Calculated properties

HSE12s predicts that MnPdP (space group No. 189) (↑↑↓) has a DOS near EF (about ±0.2 eV) of 0.364 states/eV per atom, a spin polarization ratio near the Fermi energy of 11.16 % and a largest atomic spin magnetic moment of 4.134 μB.

PBEsol gives ZrV5C4 (space group No. 156) (in the ZrTi5C4 lattice) (remark: doubtful: a control may not isolate what it is meant to, or may not be quite as described) a DOS near EF (about ±0.2 eV) of 0.851 states/eV per atom.